Mg and W co-doped wurtzite GaN (12.5% and 4.17% of cation sites, respectively), stress-free, single Ga40Mg6W2N48 special quasirandom structure, lowest-barrier path found without constraints for polarization reversal in 48 formula units; HSE06 on r2SCAN+rVV10 geometries (remark: not checked against measurements); activation barrier for ferroelectric switching 93.1 meV per formula unit
gas-phase reaction Ru(cymene) + C6H5OH → RuH(OC6H5)(cymene), second reactant: a molecular model of a phenolic hydroxyl; surface modeled: an oxidised carbon mask, or a resist; cymene: p-cymene; transition-state theory with Eckart tunneling on ωB97M-V//ωB97X-D3(BJ) (ωB97X-V for some structures) (remark: not checked against measurements; another of the model's groups binds in the highest saddle, which may lie too low; needs a change of spin, so may be far slower; another path, which needs no crossing of spins, may set the rate; overstated, as the saddle lies below the reactants); log₁₀ reaction probability per collision (100 °C, singlet surface, high-pressure limit) -0.4; log₁₀ reaction probability per collision (200 °C, singlet surface, high-pressure limit) -1.8; log₁₀ reaction probability per collision (300 °C, singlet surface, high-pressure limit) -2.8; log₁₀ reaction probability per collision (400 °C, singlet surface, high-pressure limit) -3.6
Mo(211) + 12.4 Br/nm² (adsorbed on the bare surface), removal of one surface atom as MoBr5(g), 0.97 nm² supercell; rev-vdW-DF2//r2SCAN+rVV10 (remark: not checked against measurements; a rebuilt layer, which a real surface needn't reach; an upper bound; r2SCAN+rVV10's magnetism here may be an artefact); lowest removal energy found among the sites, with any ligands supplied by the surface 0.90 eV
first intermediate in the aqueous cleavage of the Si-N bond of Si(NHSiH3)2(NH2)-NHSiH3 (a cluster model of silicon nitride) by F⁻ with NH4⁺, 3 further explicit waters, etchant at 1 mol/L, its parts already together, associative path; at this point: adduct; ωB97M-V/SMD//B3LYP-D4; WBI(Si–N_leaving) 0.74; charge of the central Si in Knizia's intrinsic atomic orbital scheme 1.74 e; IAO-derived partial atomic charge on the N being displaced -1.17 e; Wiberg index of the Si–F bond just formed 0.43
Ge4Se3S (P-1, no. 2), Zn interstitial defect, atomically ordered alloy; r2SCAN+rVV10 with HSE06 band edges (remark: a lower state may be missing; unreliable, as a larger cell changes the relaxation energy greatly); Franck–Condon relaxation energy on hole trapping by the +1 charge state 0.25 eV
Ge/Ti co-substituted ZrO2 (monoclinic, P21/c) with cation fractions of 6.25% and 6.25%, respectively, unstressed, disorder represented by a single Zr28Ge2Ti2O64 quasirandom cell; r2SCAN+rVV10; effective coordination number of germanium 5.3; average bond distance of Ge to its bonded neighbors 1.903 Å; effective coordination number of zirconium 6.5; average bond distance of Zr to its bonded neighbors 2.129 Å; effective coordination number of titanium 5.8; average bond distance of Ti to its bonded neighbors 1.996 Å
amorphous SiOCN with 11% H (modelled as Si40O40N18C10H14), reaction Si-O + CH3OH → Si-OCH3 + H-O of one molecule with one Si-O bond, at one 1.63 Å bond picked for a low transition state, with the attacked Si bonded to 4 O, and the leaving O to 2 Si at an angle of 156° to the bond; PBE0-D3(BJ) on r2SCAN+rVV10 geometries (remark: barely checked against measurements; the glass is a bond-switching model; probably about 0.2 eV too low, to judge by coupled cluster on molecules); TS energy (relative to the isolated molecule and bare glass) 0.26 eV; energy barrier relative to the most stable pre-reaction complex at the bond 1.06 eV
the gas-phase ligand exchange TaH2(CH3O)3 + AlH3 → TaH3(CH3O)2 + AlH2(CH3O); PBE0-D3(BJ)//ωB97X-D3(BJ) (remark: not checked against measurements; the saddle lies below the separated products); ΔH‡(298 K) relative to separated reactants on the singlet surface -116.8 kJ/mol
Pca2_1 Hf0.5Zr0.5O2 (101) slab in vacuum (8 cation layers), polar c axis, alternate Hf and Zr layers, under +1.5% biaxial strain, OH⁻/H⁺ capping, 1 of each per 38 Å² cell, OH⁻ on the positive face and H⁺ on the negative face; r2SCAN+rVV10 (remark: not checked against measurements); polar displacement at the film center normalized to the bulk value (along the bulk polar direction) 105 %; modulus of the in-plane polar displacement u_IP (cations relative to anions, slab centre) 0.200 Å; polar displacement Δz (cation minus anion) in the central layers of the slab, toward the positive surface 0.206 Å
4H-SiC(0001) with 1 ML of OH atop the surface Si atoms, band of the O-H stretch of hydrogen-bonded OH bonded to Si (7 modes per cell) at the reacting site before the step O-H* + Hf(NMe2)4 → O-Hf(NMe2)3* + HNMe2, 1.0 nm² surface cell; PBEsol (remark: not checked against measurements; an idealized termination); I_IR per cell (E ⊥ surface) 63 km/mol
hydroxylated m-HfO2(-111) with terminal and bridging OH coverages of 2.3 and 2.3 nm⁻², O atom (bonded to C; O-C 1.14 Å; one of 2 alike) of intact adsorbed Cr(CO)6, coverage 0.76 × 10¹⁴ cm⁻²; PBEsol ΔSCF on r2SCAN+rVV10 geometries (remark: not checked against measurements; a bond of the surface opens; less sure, as electrons probably drifted into a level that the hole pulls down); O 1s BE shift (reference: O attached to C in Cr(CO)6 vapor) -1.50 eV
Cl loss from adsorbed Al(CH3)2Cl to give Al(CH3)2* and Cl* on the Al/Rh termination of RhAl(110) after preadsorption of 3.0 PF3/nm², supercell area of 1.01 nm²; optB88-vdW//rev-vdW-DF2 (remark: the same calculation in rev-vdW-DF2 missed its lab check on clean surfaces' barriers; the saddle has no imaginary mode on a rigid slab); E_a from the adsorbed reactant 0.17 eV; saddle-point energy with respect to the gaseous reactant -1.23 eV; transition-state destabilization relative to the clean surface, both energies referenced to the gas (positive = less stable) 0.22 eV
SiMe4 adsorbed on fluorinated bixbyite In2O3(111), with 3.4 bridging F per nm², coverage 0.56 per nm², reacted: split into SiC3H9 (on O) and CH3 (on O), 1 Si-C bond opened; r2SCAN+rVV10 (remark: not checked against measurements; electrons probably enter the slab's conduction band, so it's sensitive to the cell and method; other products may be lower); adsorption energy with surface reaction, referenced to the gas-phase molecule (exothermic negative) -0.16 eV
amorphous gallium-zinc oxide (1:5 Ga:Zn), Zn atom (bonded to 4 O; 2.57 Å from the defect) at an O vacancy holding one H (charge -1; as H on metal; the missing O was bonded to 1 Ga and 3 Zn; nearest metals Ga at 1.6 Å, Zn at 1.7 Å, Zn at 2.1 Å, Zn at 2.2 Å and Zn at 3.0 Å); HSE06 on r2SCAN geometries (remark: such values missed their lab check; a learned potential made the glass; it may ionize in a larger cell; metals trap two of the electrons, and in HSE06 such forms are almost never as stable as charge +1; the sign means little, as η is near 1); zinc-67 quadrupolar coupling C_Q 18.3 MHz
Si2N2O on Si(001), N atom (bonded to 2 Si at 1.66 to 1.69 Å with an angle of 138°; 3.5 Å from the defect's centre; 0.3 Å into the Si from the interface) at an N vacancy (charge -1; 3.2 Å into the amorphous Si2N2O from the interface) in a stack; HSE06 ΔSCF (remark: atoms' shifts narrowly missed their lab check; one small model of the interface); N 1s BE shift vs. the same atom without the defect -2.54 eV
gaseous SiCl(SH), name: chloro(sulfanyl)silicon; G0W0@ωB97X-D3(BJ)//ωB97X-D3(BJ); IE of occupied level 7, numbered from the top with degenerate levels merged 16.7 eV
cubic Y2O3 (Ia-3, no. 206), complex formed by Ca substituting for Y and an O-site vacancy, most stable configuration of each charge state; HSE06 (remark: not checked against measurements); P_min (q = -1, E_F at VBM), lowest principal value of the elastic dipole tensor P_ij (P > 0 for expansion) 3.0 eV; middle of the three eigenvalues of the elastic dipole P, charge state q = -1, Fermi level pinned at the VBM, P > 0 for expansion 3.8 eV; elastic dipole tensor, max. principal value (q = -1, E_F at VBM, > 0 for expansion) 5.8 eV
antiparallel bilayer of GaSe-type InS in AbbA AccA stacking, stacking written from the bottom layer up, anion sites capitalized; rev-vdW-DF2 (remark: not checked against measurements); energy relative to AbbA BaaB stacking 83.16 meV per unit cell; interlayer gap Δz between the interfacial atomic planes 3.676 Å
CdTe (F-43m), in biaxial tension in (111), equal strains in the plane, free along its normal; PBEsol (remark: past the first instability in r2SCAN); average biaxial true stress at 16% equibiaxial strain 6.66 GPa; average biaxial true stress at 18% equibiaxial strain 6.81 GPa; average biaxial true stress at 20% equibiaxial strain 6.87 GPa; average biaxial true stress at 22% equibiaxial strain 6.84 GPa; average biaxial true stress at 24% equibiaxial strain 6.75 GPa; average biaxial true stress at 26% equibiaxial strain 6.60 GPa
GaN, Ag substituting for Ga, charge -1, spin 1/2, about C3v symmetry, nucleus: N with 3 Ga at 1.88 to 1.90 Å and 1 Ag at 2.20 Å, 3.53 Å from the atom with the most spin, mean of 3 alike; r2SCAN on HSE06 geometries (remark: in a test radical the isotropic part was over 25% off the all-electron value); isotropic part of the nitrogen-14 hyperfine tensor 5.11 MHz; dipolar hyperfine coupling T of ¹⁴N (A∥ = A_iso + 2T) 3.56 MHz
the reaction 1/2 [RhCl(CO)2]2(g) + 1/2 SiH4(g) → Rh(s) + 1/2 SiCl2(g) + 2 CO(g) + H2(g); optB88-vdW//rev-vdW-DF2 (remark: this method missed its lab check, putting depositions too far uphill); ΔG_rxn (200 °C, each gas at 1 bar) -0.24 eV; ΔG_rxn (300 °C, each gas at 1 bar) -0.58 eV
As2Se3 (C2/m, no. 12), Re substituting for As, Wyckoff position 4i, 6-fold coordinated by Se, average bond length 2.68 Å; DD-RSH-CAM (remark: spin-orbit coupling matters here, and is left out; less sure for a partly filled d or f shell; a charge may not be stable; this method missed its lab check); (+/0) charge transition level above the VBM 0.83 eV; (+/0) charge transition level below the CBM 0.10 eV; (0/−) charge transition level above the VBM 0.90 eV; (0/−) charge transition level below the CBM 0.03 eV; (−/2−) charge transition level above the VBM 0.93 eV; (−/2−) charge transition level below the CBM 0.01 eV
vacant As site near the interface of Al2O3 with As-terminated In0.5Ga0.5As(001), 1.1 Å into the In0.5Ga0.5As from interface 1, the upper As-terminated (001) face of In0.5Ga0.5As against Al2O3, at a site bonded to 1 Al + 1 Ga + 1 In; HSE06 (remark: one site in one model); integrated spin density in charge state -1 0.00 Bohr magnetons; shortest Ga-In internuclear distance across the vacancy with the defect in charge state -1 3.02 Å
amorphous AlN, reaction Al-N + CH3OH → Al-OCH3 + H-N of one molecule with one Al-N bond, at one 1.87 Å bond picked as typical, with the attacked Al bonded to 4 N, and the leaving N to 3 Al at angles of 110° and 114° to the bond; rev-vdW-DF2 on r2SCAN+rVV10 geometries (remark: the same calculation in r2SCAN+rVV10 missed its lab check on reaction energies; a learned potential made the glass; other bonds change too; the search is unsure in glasses with a metal; the molecule splits at another bond first; the attacked bond doesn't fully break); reaction energy ΔE referenced to the isolated molecule and the bare glass, negative if favorable 4.43 eV
gas-phase ligand exchange via proton transfer GaF3 + (CH3)2NNH2 → Ga(CH3N(CH3)NH)F2 + HF; PBE0-D3(BJ)//ωB97X-D3(BJ); enthalpy of reaction at 298 K 22.3 kJ/mol
TaN (P-6m2, no. 187), WC-type crystal, [0001] shear loading on (11-20), cell otherwise free to relax; PBEsol; true stress in shear at 1.4% strain 3.56 GPa; true stress in shear at 3.5% strain 8.82 GPa; true stress in shear at 7% strain 17.1 GPa; true stress in shear at 10.5% strain 24.4 GPa; true stress in shear at 14% strain 30.1 GPa
near-interfacial oxygen vacancy in the SiO2/Si(001) system, 0.1 Å into the Si from interface 1, total charge +1, reaction: Si-H-Si → Si-Si + H on a nearby anion; r2SCAN + transition-state theory with a kT/h prefactor (remark: one path at one site in one model; more than one step, with one saddle converged; the products have a lower arrangement; not checked against measurements); base-10 logarithm of the reverse rate constant (s⁻¹) including zero-point energy at 125 °C 7.4; base-10 logarithm of the reverse rate constant (s⁻¹) including zero-point energy at 400 °C 9.9
GaAl3P4 (P-43m, no. 215), Si interstitial defect, atomically ordered alloy; HSE06 (remark: a lower state may be missing; a charge may not be stable; this method missed its lab check); q_min (lowest stable charge state) -1 e
β-Ga2O3:Ta (C2/m) with [Ta] = 3.2×10²¹ cm⁻³ (8.33% of the Ga sites), charge-neutral periodic doping, site bonded to 6 oxygen atoms, cell fixed to the undoped r2SCAN lattice, dopant site symmetry m, no spin-orbit interaction; TASK on r2SCAN geometries (remark: the same calculation in HSE06 missed its lab check; dopant states pin the Fermi level, so the carrier count is an estimate); m*_opt along a (rigid-band model of the undoped host at the same electron density) 0.488 m₀; optical effective mass along b of the undoped host in the rigid-band approximation at the same electron concentration 0.459 m₀; m*_opt ⊥ ab (rigid-band model of the undoped host at the same electron density) 0.455 m₀
amorphous indium-gallium oxide (1:2 In:Ga), O atom (bonded to 2 In and 2 Ga; 3.81 Å from the defect) at an O vacancy with two H 3.5 and 4.1 Å away (charge 0; as two H on metals; the missing O was bonded to 1 In and 2 Ga; the metals nearest to the vacant site are Ga at 2.0 Å, In at 2.0 Å, Ga at 2.3 Å, In at 3.0 Å and In at 3.5 Å); LAK on r2SCAN geometries (remark: such values missed their lab check; a learned potential made the glass); electric quadrupole coupling constant C_Q of the O-17 nucleus 0.95 MHz
reaction RuCp2(g) → Ru(s) + 5 C2H2(g); r2SCAN+rVV10//rev-vdW-DF2 (remark: this method missed its lab check, putting depositions too far uphill); electronic reaction energy ΔE_r 11.21 eV; ΔG_rxn (200 °C, each gas at 1 bar) 7.38 eV; ΔG_rxn (300 °C, each gas at 1 bar) 6.67 eV; ΔG_rxn (400 °C, each gas at 1 bar) 5.96 eV
amorphous gallium-zinc oxide (2:1 Ga:Zn), Zn atom (neighbours O at 1.92, 1.96, 2.05 and 2.08 Å; nearest metal Ga at 2.82 Å; 5.16 Å from the defect) at an O vacancy (charge +1; the missing O was bonded to 2 Ga and 1 Zn; nearest metals Ga at 1.9 Å, Zn at 2.2 Å, Ga at 2.7 Å, Ga at 3.1 Å and Ga at 3.3 Å); HSE06 on r2SCAN geometries (remark: not checked against measurements; a learned potential made the glass; the isotropic part lacks core polarization; this form is never the stable one in HSE06); isotropic value of the ⁶⁷Zn hyperfine A tensor 14.9 MHz; smallest-magnitude principal value of the ⁶⁷Zn hyperfine tensor 14.1 MHz; intermediate-magnitude principal value of the ⁶⁷Zn hyperfine tensor 14.3 MHz; largest-magnitude ⁶⁷Zn A-tensor principal component 16.2 MHz